Calculated properties

Compound; System; Functional; Remark; Doping reaction energy (reactant: bixbyite Y₂O₃, by-product: monoclinic ZrO₂) [eV per Y]
slab model of the orthorhombic Pca21 ZrO₂ (100) surface (free-standing, 6 cation layers); polar axis ∥ c, uncapped, 1×2 cell, Zr-site Y doping in the surface cation plane, 2 Y and 1 O vacancy per 51 Å²; one-shot HSE06 on r²SCAN+rVV10 orbitals and geometries; "not checked against measurements; the doped film is only metastable"; 0.285